Simulation summary

Formula  Space group  Functional  Result  observed
orthorhombic WIrSi  Pnma  r2SCAN meta-GGA  mass density 15.84 g/cm^3; total DOS at the Fermi energy 0.35 per eV per atom  -
tetragonal PbHg3Br5  I4/mmm  r2SCAN+rVV10  mass density 7.31 g/cm^3; energy relative to the most stable decomposition products 46 meV/atom; cohesive energy 2.05 eV/atom  -
hexagonal CaZnOS  P63mc  GGA-PBE  mass density 3.60 g/cm^3; energy relative to the most stable decomposition products 8 meV/atom; cohesive energy 4.18 eV/atom  density 3.66 g/cm³ (hexagonal, calculated from lattice parameters)
La2Cu2I  P-6m2  GGA-PBE  mass density 6.33 g/cm^3; cohesive energy 3.97 eV/atom; total DOS at the Fermi energy 0.72 per eV per atom  -
LiMn2AlO6  R3  r2SCAN+U  mass density 4.46 g/cm^3; energy relative to the most stable decomposition products 12 meV/atom  -
cubic Pd6BeTl2  Fm-3m  r2SCAN meta-GGA  mass density 12.26 g/cm^3; cohesive energy 3.92 eV/atom; total DOS at the Fermi energy 0.10 per eV per atom  -
trigonal Co3Fe2Cl12  P-31m  r2SCAN+U  mass density 2.97 g/cm^3; energy relative to the most stable decomposition products 0 meV/atom  -
tetragonal P  I4/mmm  r2SCAN+rVV10  mass density 3.18 g/cm^3; energy relative to the most stable decomposition products 239 meV/atom; cohesive energy 3.31 eV/atom; total DOS at the Fermi energy 0.45 per eV per atom  P (P4 molecular solid): density 1.82 g/cm³ (298 K); P (phase not stated): cohesive energy 75.2 kcal/mol, or 3.26 eV per atom (298 K)
monoclinic V3O7  P21/m  r2SCAN+rVV10  mass density 3.59 g/cm^3; energy relative to the most stable decomposition products 36 meV/atom; cohesive energy 6.00 eV/atom; total DOS at the Fermi energy 0.14 per eV per atom  V3O7 (C2/c): density 3.46 g/cm³ (single crystal, macroscopic density)
trigonal Ba2CuAuAs2  P-3m1  HSE06 hybrid DFT  mass density 7.12 g/cm^3  -
LiMg3Sn2  Pn-3m  GGA-PBE  mass density 3.40 g/cm^3; energy relative to the most stable decomposition products 54 meV/atom; cohesive energy 2.26 eV/atom; total DOS at the Fermi energy 0.46 per eV per atom  -
wurtzite MgSe  P63mc  r2SCAN+rVV10  mass density 3.29 g/cm^3; energy relative to the most stable decomposition products 19 meV/atom; cohesive energy 3.71 eV/atom  MgSe (cubic): density 4.2 g/cm³; MgSe (phase not stated): cohesive energy 662 kJ/mol (heats of formation)
hexagonal Nb2NiBe3  P63/mmc  r2SCAN meta-GGA  mass density 6.39 g/cm^3; cohesive energy 5.09 eV/atom; total DOS at the Fermi energy 0.562 per eV per atom  -
orthorhombic ZrIrH  Cmcm  r2SCAN meta-GGA  mass density 12.00 g/cm^3; cohesive energy 5.71 eV/atom; total DOS at the Fermi energy 0.286 per eV per atom  -
trigonal KBePO4  P31c  r2SCAN meta-GGA  mass density 2.76 g/cm^3; energy relative to the most stable decomposition products 11 meV/atom; cohesive energy 5.46 eV/atom  -
K2AgAuF8  Fmmm  r2SCAN meta-GGA  mass density 4.42 g/cm^3; energy relative to the most stable decomposition products 1 meV/atom; cohesive energy 3.20 eV/atom  -